{"compound": "Pd3As2", "space_group": "Ibam, orthorhombic", "method": "r2SCAN", "ε2^inter(0.5 eV)": 67, "ε2^inter(0.75 eV)": 54, "ε2^inter(1 eV)": 41, "ε2^inter(1.25 eV)": 34, "ε2^inter(1.5 eV)": 27, "ε2^inter(2 eV)": 22}
{"compound": "Y4RuRh", "space_group": "I41/amd", "method": "r2SCAN", "ε2^inter(0.5 eV)": 20, "ε2^inter(0.75 eV)": 30, "ε2^inter(1 eV)": 40, "ε2^inter(1.25 eV)": 40, "ε2^inter(1.5 eV)": 20, "ε2^inter(2 eV)": 11}
{"compound": "GaZrPt2", "space_group": "P6_3/mmc, hexagonal", "method": "r2SCAN", "ε2^inter(3 eV)": 22, "ε2^inter(5 eV)": 10}
{"compound": "Ir12SrB6", "space_group": "R-3m, rhombohedral", "method": "r2SCAN", "ε2^inter(0.5 eV)": 81, "ε2^inter(0.75 eV)": 44, "ε2^inter(1 eV)": 30, "ε2^inter(1.25 eV)": 28, "ε2^inter(1.5 eV)": 30, "ε2^inter(2 eV)": 26}
{"compound": "Y6Ge2PTe3", "space_group": "C2/m, monoclinic", "method": "r²SCAN+rVV10", "ε2^inter(0.5 eV)": 1.3, "ε2^inter(0.75 eV)": 0.74, "ε2^inter(1 eV)": 1.7, "ε2^inter(1.25 eV)": 6.3, "ε2^inter(1.5 eV)": 11, "ε2^inter(2 eV)": 9.8}
{"compound": "Ga3MgCa2", "space_group": "Cm, monoclinic", "method": "r2SCAN", "ε2^inter(0.5 eV)": 18, "ε2^inter(0.75 eV)": 26, "ε2^inter(1 eV)": 20, "ε2^inter(1.25 eV)": 20, "ε2^inter(1.5 eV)": 27, "ε2^inter(2 eV)": 31}
{"compound": "IrSe2 (iridium diselenide)", "space_group": "Pnma, orthorhombic", "method": "r2SCAN", "ε2^inter(0.5 eV)": 18, "ε2^inter(0.75 eV)": 18, "ε2^inter(1 eV)": 6.3, "ε2^inter(1.25 eV)": 10, "ε2^inter(1.5 eV)": 19, "ε2^inter(2 eV)": 14}
{"compound": "La2YRh2", "space_group": "P4/mbm", "method": "r2SCAN", "ε2^inter(3 eV)": 19, "ε2^inter(5 eV)": 5.5}
{"compound": "Y4GePTe2", "space_group": "P2/m, monoclinic", "method": "r²SCAN+rVV10", "ε2^inter(0.5 eV)": 2.2, "ε2^inter(0.75 eV)": 0.58, "ε2^inter(1 eV)": 0.84, "ε2^inter(1.25 eV)": 2.5, "ε2^inter(1.5 eV)": 6.3, "ε2^inter(2 eV)": 8.9}
{"compound": "Ga3Cu2Zr2", "space_group": "Cmcm, orthorhombic", "method": "r2SCAN", "ε2^inter(0.5 eV)": 45, "ε2^inter(0.75 eV)": 49, "ε2^inter(1 eV)": 39, "ε2^inter(1.25 eV)": 28, "ε2^inter(1.5 eV)": 23, "ε2^inter(2 eV)": 21}
{"compound": "NaCl-type gallium telluride", "method": "r2SCAN", "ε2^inter(3 eV)": 12, "ε2^inter(5 eV)": 4.5}
{"compound": "Bi2BaRb2O7", "space_group": "I4/mmm, tetragonal", "method": "r2SCAN", "ε2^inter(0.5 eV)": 3.1, "ε2^inter(0.75 eV)": 4.0, "ε2^inter(1 eV)": 3.0, "ε2^inter(1.25 eV)": 2.0, "ε2^inter(1.5 eV)": 1.4, "ε2^inter(2 eV)": 1.2}